Simulation summary

Formula, Space group, Case, Theory, Remark, Result
VMo3S7Se, "Cm, #8", uniaxial strain ∥ [001]: -2%, r²SCAN+D3(BJ), -, maximum distance from Se to its first-shell neighbors 2.516 Å; mean strain normal to the load axis 0.394 %
intermetallic Mg4Pt3Cd, "P4/mmm, #123", -, DFT-HSE06, -, theoretical band gap 0.00 eV
Co3Ni2, R-3m, -, MACE-MPA-0 (machine-learned potential), -, bulk modulus B 205 GPa
platinum tetrafluoride (PtF4), "I41md, #109", uniaxial strain ∥ [110]: -0.75%, BEEF-vdW, "doubtful: the cells may differ in a second way, such as a distortion that only some of them made, so their differences needn't come from the stated change", me* 4.36 m_0